Simulation summary

| compound | space group | case | functional | remark | result |
|---|---|---|---|---|---|
| Si–O bond cleavage in SiF₃-OSi(OH)₃ (a cluster model of SiO₂) by F⁻ in aqueous solution | - | without additional explicit water molecules, etchant 1 mol L⁻¹, associative route | DLPNO-CCSD(T)/CBS//B3LYP-D4 plus ωB97M-V/SMD solvation | this method missed its lab check; with so few waters the separated reactants lie too high, so the etchant seems too reactive | Gibbs energy change ΔG for forming the prereaction complex from the separated reactants at 25 °C -50.2 kJ mol⁻¹; ΔG of TS1 for Si-F bond formation at 25 °C with respect to the separate reactants -45.8 kJ mol⁻¹; ΔG_IM relative to the sum of the isolated reactants (adduct intermediate, T = 25 °C) -114.3 kJ mol⁻¹; Gibbs free energy change from the separated reactants to the product complex at 25 °C 22.9 kJ mol⁻¹ |
| cubic diamond (C) | - | Pt_C defect, most favourable atomic arrangement for each defect charge | hybrid DFT (HSE06) | the spin is unsure | acceptor ionization energy (0/-) 3.81 eV; ∂(ε(0/-1) − E_VBM)/∂P 5 meV/GPa; d[E_C − ε(0/-1)]/dP 0 meV/GPa |
| HfB2 | P6/mmm | Sc migration by the vacancy mechanism, on Hf's site, paired with a vacancy of Hf | DFT (r2SCAN) | not checked against measurements; may not be converged with the cell's size | binding energy of the solute–vacancy pair (positive values mean binding) -0.20 eV |
| one Ta atom on free-standing pristine monolayer h-BN, at 2% biaxial tension | - | - | r2SCAN+rVV10 | not checked against measurements; assumes that the spin changes freely | ΔE‡ for passage through the sheet, relative to the landing site 3.66 eV |
| interstitial N beneath the mixed Si/Ti-terminated (131) surface of C54 TiSi₂ | - | axes a < b < c, the most weakly bound atom of an adsorbed layer of 5.4 N atoms/nm² (4 per cell), with the others left on the surface, most stable site up to 2.15 Å deep | rev-vdW-DF2 | metastable, as a structure with a displaced host atom lies lower | frozen-host frequency of the lowest-lying of the three vibrational modes of the nitrogen atom 322 cm⁻¹; N vibrational frequency (second highest of three modes, frozen lattice) 495 cm⁻¹; N vib. freq. (fixed host, max. of 3 modes) 667 cm⁻¹ |
| 4H-SiC | P63mc | C on Si's site next to interstitial C, 4H polytype, charge +1, spin 1/2, on the quasi-cubic site of Si, about Cs symmetry, nucleus: C with 1 C at 1.47 Å and 3 Si at 1.92 to 2.04 Å, 2.41 Å from the atom with the most spin | hybrid DFT (HSE06) | - | isotropic ¹³C hyperfine coupling constant 32.4 MHz; ¹³C anisotropic hyperfine parameter b (A∥ = a + 2b) 2.56 MHz; integrated spin magnetization in the atom's Voronoi volume 0.022 electrons; net s-electron spin within the atom's projector augmented-wave sphere 0.005 electrons; p-projected spin magnetization within the atom's PAW sphere 0.011 electrons |
| α-cristobalite SiO₂(101) with 4.9 Q³ silanols/nm² | - | I atom (in a molecule with no bond to the surface; bonded to 5 F) of intact adsorbed IF5, at a coverage of 0.61/nm² | PBEsol ΔSCF on r2SCAN+rVV10 geometries | not checked against measurements | I 3d5/2 CLS relative to I coordinated to 5 F in an isolated IF₅ molecule -1.16 eV |
| SiHC(CH₃)(NCH₃)₂* dissociation to SiC(CH₃)(NCH₃)₂* + H* at the (0001) surface of cobalt | - | - | optB88-vdW//rev-vdW-DF2 | not checked against measurements | reaction energy relative to isolated adsorbed species, without coadsorbate interactions -0.81 eV |
| amorphous Ga-Zn oxide (Ga:Zn = 1:2) | - | O atom (bonded to 2 Ga and 1 Zn; 2.43 Å from the defect) at an O vacancy holding two H (charge +2; as one H on metal and a hydroxyl; the missing O was bonded to 1 Ga and 3 Zn; nearest metals Ga at 1.7 Å, Zn at 2.1 Å, Zn at 2.3 Å, Zn at 2.9 Å and Ga at 3.4 Å) | LAK on r2SCAN geometries | such values missed their lab check; a learned potential made the glass | C_Q(¹⁷O) 5.16 MHz |
| gas-phase dissociation Te(NH2)(NEt2) → Te(NH2) + NEt2 | - | - | CCSD(T)//ωB97X-D3(BJ) | not checked against measurements | ΔE_diss(0 K) 1.90 eV |
| an O vacancy near the interface of HfO2/SiO2 on Si0.75Ge0.25(001) strained to Si | - | 2.5 Å into the amorphous SiO2 from interface 1, the upper (001) face of Si0.75Ge0.25 against SiO2, at a site bonded to 2 Si | DFT (r2SCAN) | one site in one model; one charge is only metastable; the same calculation in HSE06 missed its lab check | (+2/+1) charge transition level above the VBM of Si₀.₇₅Ge₀.₂₅ -0.48 eV; (+2/0) charge transition level above the VBM of Si₀.₇₅Ge₀.₂₅ -1.48 eV; (+1/0) charge transition level above the VBM of Si₀.₇₅Ge₀.₂₅ -2.49 eV |
| HCl/hexagonal La₂O₃(0001) at 1.7 HCl nm⁻², from the clean surface | - | removal of one surface atom as H2O(g), in-plane supercell area: 1.20 nm2 | rev-vdW-DF2//r2SCAN+rVV10 | not checked against measurements; an upper bound | lowest-energy removal cost among the sites examined, any ligands taken off the surface 1.32 eV |
| gas-phase ligand exchange Rh(acac)(cod) + Al(CH3)2Cl → Rh(cod)Cl + Al(acac)(CH3)2 | - | acac: acetylacetonate, cod: 1,5-cyclooctadiene | ωB97X-D3(BJ) | - | entropy change at 298 K and 1 bar from the separated reactants to the singlet activated complex of step 1 of 2 -213.1 J/(mol K); zero-point part of the activation enthalpy with respect to the separated reactants in step 1 of the 2-step singlet mechanism 5.4 kJ mol⁻¹ |
| Si_2Ge≡Ge• dangling bond with added F, near the SiO₂/relaxed Si₀.₅Ge₀.₅(001) interface | - | d_int = 0.6 Å (in Si₀.₅Ge₀.₅, from interface #2) | HISS | one site in one model; shallow levels aren't counted; a lower structure may be missing | lowest-energy charge state over the entire Si₀.₅Ge₀.₅ bandgap 0.00 e |
| silylation channel of the gas-phase TaBr₅ + Si₂Cl₆ reaction leading to Ta(SiCl₃)Br₄ + SiBrCl₃ | - | - | ωB97X-D3(BJ) | - | new Si–Br bond length in the second product 2.18 angstrom; Si–Br Mayer bond order in the second product (new bond) 1.25; Hirshfeld charge on Si in the second product 0.32 e |
| GaP (F-43m) at 6.25% Zn occupancy of the Ga site (1.5×10²¹ Zn atoms per cm³) | - | neutral dopants on a regular lattice, r2SCAN cell of the dopant-free crystal, SOC off | HSE06 on r2SCAN geometries | not checked against measurements | hole–dopant scattering potential (rms matrix element × cell volume) for states 0.81 Å⁻¹ apart and 0.29 eV from the band edge 61 eV Å³ |
| bare (100) surface of TiN | - | ordered monolayer of the thiol C8H18S (R-SH → RS* + ½ H2, R = octyl) | rev-vdW-DF2 | not checked against measurements; a small difference, which magnifies errors | ΔE per added molecule (3.20 → 3.74 molecules/nm², ΔE < 0 favorable) -1.2 eV |
| Bi₃SbTe₆ | R3̄m, No. 166 | O_Te defect, ordered alloy, 6c Wyckoff site, 3-fold Bi coordination, average bond length 3.07 Å, defect-favouring growth limit, μ_O = -2.2 eV and μ_Te = 0 eV referenced to the pure elements | r2SCAN+rVV10 with HSE06 band edges | a lower state may be missing; not checked against measurements | E_f(q = 0, E_F = E_VBM) 1.58 eV; defect formation energy at mid-gap 1.58 eV |
| amorphous In-Ga oxide (In:Ga = 1:5) | - | O atom (neighbours Ga at 1.84 Å (which has 4 O), Ga at 1.85 Å (5 O), In at 2.24 Å (5 O)), defect-free, quenched sample 3, 1 eV broadening, energy scale calibrated to ZnO's measured peak | r2SCAN with a full core hole | such values missed their lab check; a learned potential made the glass | energy position of peak 5 of 5 in the O K-edge X-ray absorption near-edge structure 544.8 eV |
| short-circuited Mo(110)/wurtzite Ga₀.₆₇Sc₀.₃₃N(0001)/Mo(110) capacitor | - | 8 layers of cations, ordered alloy, minority-cation zigzag chains, bcc Mo electrode at the film's in-plane lattice constant, monodomain | r2SCAN+rVV10 | this method missed its lab check; the electrode is strained by up to 5.2%; an interface reacted; includes any change in the interface's bonding | change in electron barrier height on polarisation reversal (pointing away from the electrode minus towards it) -0.13 eV; effective screening length λ_eff -0.005 angstrom |
| TiRu | Pm3̄m, No. 221 | Ga_Ru defect, rich limits from the elemental reference phases or the onset of spontaneous vacancy formation, neglecting secondary compound phases | optB86b-vdW on r2SCAN geometries | not checked against measurements | solution energy of Ga under Ru-rich conditions, relative to bulk Ga 0.99 eV; solution energy of Ga under Ti-rich conditions, relative to bulk Ga -0.53 eV |
| reaction Mo((CH3)3CN)2Cl2* → Mo((CH3)3CN)2Cl* + Cl* on Mo(110) precovered with 2.3 (CH3)3CN per nm² | - | periodic surface cell of 1.75 square nanometres | harmonic transition-state theory on RPBE//rev-vdW-DF2 | the saddle has no imaginary mode on a rigid slab; may be too fast, as any rise to the separated fragments isn't counted | log10 of the reactive sticking coefficient at 300 °C, neglecting site blocking by the layer -23.9 |
| TaAs | I4₁md, No. 109 | substrate-free layer, 4.1 nm thick, parallel to the (001) plane, 28 atomic planes, different top and bottom terminations (top: Ta), 300 K, current flow in the better-conducting in-plane ⟨100⟩ direction | DFT (r2SCAN) | not checked against measurements; the relaxation wasn't fully converged; magnetic here, unlike the bulk, perhaps spuriously; its moments are unsure | ballistic conductance per unit width for a Fermi level shift of -0.2 eV 12.2 G₀/nm; ballistic conductance per unit width for a Fermi level shift of -0.1 eV 9.83 G₀/nm; ballistic conductance per unit width for a Fermi level shift of +0.1 eV 5.39 G₀/nm; ballistic conductance per unit width for a Fermi level shift of +0.2 eV 5.78 G₀/nm |
| a-In₂O₃ | - | reaction In-O + H2S → In-SH + H-O of one molecule with one In-O bond, product, from one representative scissile bond (2.15 Å) with the attacked In centre bound to 6 O and the leaving-group O bound to 3 In at 90° and 119° to the scissile bond | r2SCAN+rVV10 | a learned potential made the glass; other bonds change too; the molecule falls apart with no barrier | leaving-group distance d(In–O_lg) at the attacked In 3.38 angstrom; r(In_attacked–S_molecule) 2.57 angstrom; S(molecule)–H(transferred) distance 2.68 angstrom; distance of the transferred hydrogen atom from the leaving oxygen atom 0.99 angstrom |
| a-InZnO (In:Zn = 1:5) | - | O atom (neighbours Zn at 1.90 Å (which has 3 O), Zn at 1.94 Å (4 O), Zn at 1.98 Å (4 O), Zn at 2.03 Å (4 O); 3.02 Å from the defect) at an O vacancy (charge 0; the missing O was bonded to 1 In and 3 Zn; nearest metals In at 2.1 Å, Zn at 2.2 Å, Zn at 2.5 Å, Zn at 2.7 Å and Zn at 3.1 Å) | LAK ΔSCF on r2SCAN geometries | not checked against measurements; a learned potential made the glass; it may ionize in a larger cell | core-electron binding energy shift ΔCEBE of O 1s from the O mean in the defect-free film 0.41 eV |
| Si(100)-(2×1):H,NH₂ (one of each per dimer, NH₂ at the same end of every dimer in a row) | - | band of the antisymmetric N-H stretch of NH2 bonded to Si (one mode per cell) at the reacting site after the step N-H* + SiMe3(NMe2) → N-SiMe3* + HNMe2, slab model with a cell area of 1.2 nm² | rev-vdW-DF2 | not checked against measurements; the product may have lower forms | IR intensity per cell with the field normal to the surface 1.7 km/mol |
| GaNi(111) slab | Pm3̄m, No. 221 | topmost Ga atom on the Ga-terminated side of a relaxed 16.6 Å thick (1×1) slab, other side Ni-terminated, cleaved between planes 0.83 Å apart | DFT (r2SCAN) | - | outward relaxation relative to the bulk-terminated position 0.00 angstrom; lateral displacement relative to the bulk-terminated position 0.00 angstrom; q_Bader 0.24 e; d_min(Ga-Ni) 2.505 angstrom |
| excess Rh atom in non-crystalline Ga₂O₃ | - | q = +2, E_F = E_g/2 above the VBM, average of the lowest-energy sites of all cells | DD-PBE0 on r2SCAN geometries | not checked against measurements; a learned potential made the glass | E_sol (ref. free Rh atom) -4.91 eV |
| amorphous In-Ga-Zn oxide (In:Ga:Zn = 3:2:1) | - | O atom (bonded to 2 In and 1 Zn; 3.01 Å from the defect) at an O vacancy (charge 0; the missing O was bonded to 3 In; nearest metals In at 1.9 Å, In at 1.9 Å, In at 2.5 Å, In at 3.0 Å and Ga at 3.4 Å) | DFT (r2SCAN) | not checked against measurements; a learned potential made the glass; with the core hole its sign may differ | initial-state O 1s core-level shift (CLS) from the mean O binding energy in the defect-free film 0.11 eV; initial-state O 1s core-level binding energy shift relative to the same atom in the defect-free structure 0.33 eV |
| Al₃InAs₄ | P4̄3m, No. 215 | Pb_In defect, alloy with ordered site occupancies | hybrid DFT (HSE06) | this method missed its lab check on levels | FWHM at 300 K of the luminescence from hole capture by a centre of charge 0 0.26 eV |
| bare CoSi2(111), ending in a Si-Co-Si trilayer | - | ordered monolayer of the phosphonic acid C6H7O3P (R-PO(OH)2 → RPO3H* + ½ H2, R = phenyl), 2-molecule cell, 3.28 molecules/nm² | rev-vdW-DF2 | not checked against measurements; a proton has passed between the heads, so the equation gives their average form | reaction energy per molecule relative to the uncoated surface and gas-phase molecules (negative = favorable) -2.22 eV; SAM formation energy per area vs the unfunctionalized surface and gas-phase precursor (favorable when negative) -7.3 eV/nm² |
| Si diffusion along the (20-21)[1-210] symmetric tilt grain boundary in hcp Ru | - | - | RPBE | the same calculation in r2SCAN missed its lab check | energy of substitutional Si relative to the lowest-energy Si configuration there 0.00 eV; ΔE(Si_Ru–V_Ru) vs. the lowest-energy Si configuration there 1.55 eV |